Calculated properties

Cs3MnO3 (P21/c) was studied in r²SCAN+U, where its volume equals 23.6 Å³/atom.